With r2SCAN+rVV10, we obtain for trigonal ordered Sn1.5Ge0.5C [P3m1] a lattice constant a of 3.588 Å, a lattice constant c of 21.61 Å, a density of 6.241 g/cm³, a mean distance to the nearest neighbour of 2.313 Å, a shortest distance from C to its first shell of neighbours of 2.181 Å and a longest distance from C to its first shell of neighbours of 2.201 Å.

Calculations on orthorhombic ordered NbAs0.25P0.75 [Pmm2] with GGA-PBEsol yield a lattice constant a of 3.339 Å, a lattice constant b of 3.357 Å, a lattice constant c of 11.37 Å, a density of 7.029 g/cm³ and a mean distance to the nearest neighbour of 2.528 Å.

With PBE+D3(BJ), we obtain for trigonal ordered MoSe1.5Te0.5 [P3m1] (biaxially strained by -1% in the (0001) plane) a lattice constant a of 3.298 Å, a lattice constant c of 13.02 Å, a density of 7.535 g/cm³, a mean distance to the nearest neighbour of 2.556 Å, a shortest distance from Mo to its first shell of neighbours of 2.521 Å and a longest distance from Mo to its first shell of neighbours of 2.700 Å.

With GGA-PBEsol, we obtain for orthorhombic TiPdSi2 [Pmn21] a lattice constant a of 3.911 Å, a lattice constant b of 5.724 Å, a lattice constant c of 5.042 Å, a density of 6.194 g/cm³, a mean distance to the nearest neighbour of 2.529 Å and a shortest distance from Si to its first shell of neighbours of 2.508 Å.